Simulation summary

## rhombohedral CuSnAsTe [R3m, No. 160], (0001) slab
r2SCAN+rVV10 results
surface energy per unit area: 0.44 J m-2

## orthorhombic Ba3Lu2O6 [Cmce, No. 64], (111) slab
DFT-r2SCAN results
surface energy per unit area: 0.75 J m-2

## tetragonal WBe12 [I4/mmm, No. 139], (110) slab
DFT-r2SCAN results
surface energy per unit area: 2.46 J m-2

## In5Ge [Cmmm], (110) surface
DFT-r2SCAN results
remark: perhaps lowered by a distortion
surface energy per unit area: 0.39 J m-2

## triclinic Hg8Cd3VTe12 [P1, No. 1], (110) slab
r2SCAN+rVV10 results
surface energy per unit area: 0.34 J m-2

## cubic In3Al5O12 [Ia-3d, No. 230], (100) slab
DFT-r2SCAN results
surface energy per unit area: 1.64 J m-2

## hexagonal HfNi6Ge4 [P-6m2, No. 187], (10-10) slab, without spin polarization
DFT-r2SCAN results
surface energy per unit area: 1.60 J m-2

## wurtzite GaP, (11-20) slab
DFT-r2SCAN results
surface energy per unit area: 0.80 J m-2
measured: GaP (zinc-blende, F-43m): surface energy 1.9 J/m² ((110) face)

## spinel MnRh2O4, (331) slab
r2SCAN+U+rVV10 results
surface energy per unit area: 2.03 J m-2

## cubic NdPd3S4 [Pm-3n, No. 223], (211) slab
DFT-r2SCAN results
surface energy per unit area: 0.81 J m-2

## PrTi6Sb7O24 [P1], (001) surface
DFT-r2SCAN results
surface energy per unit area: 0.78 J m-2

## cubic Cu15Si4 [I-43d, No. 220], (100) slab
DFT-r2SCAN results
surface energy per unit area: 1.62 J m-2